Simulation summary

| formula | symmetry | system | theory | remark | (0/2+) charge transition level above the VBM [eV] | (0/2+) charge transition level below the CBM [eV] |
|---|---|---|---|---|---|---|
| BiSb3Se6 | P21/m | Se vacancy, site 2e at 0.59 0.25 0.91 | hybrid DFT (HSE06) | further charges may be stable | 0.71 | 0.12 |